Simulation summary

With DFT (r2SCAN), we obtain for Ag3Pt2Hf3 (P-62m, No. 189) a C33 of 187.6 GPa, a C44 of 57.03 GPa, a Poisson's ratio from the Hill-averaged bulk and shear moduli of 0.337, an aggregate compressional wave velocity VP of 3.891 km/s, a transverse sound velocity vt of the polycrystalline aggregate of 1.928 km/s and a θD from elastic constants of 241.9 K. With DFT-PBEsol, we obtain for LaIr2GeSi (I4mm) a C33 of 216.8 GPa, a C44 of 104.6 GPa, a Poisson's ratio from the Hill-averaged bulk and shear moduli of 0.238, an aggregate compressional wave velocity VP of 4.959 km/s, a transverse sound velocity vt of the polycrystalline aggregate of 2.909 km/s and a θD from elastic constants of 368.1 K. With DFT-PBEsol, we obtain for Al3FeTi3Si2 (P-62m, No. 189) a C33 of 213.4 GPa, a C44 of 112.8 GPa and a Poisson's ratio from the Hill-averaged bulk and shear moduli of 0.254. With DFT-PBEsol, we obtain for Ca3Ni8In (R3m) a C33 of 202.2 GPa, a C44 of 50.40 GPa and a Poisson's ratio from the Hill-averaged bulk and shear moduli of 0.303.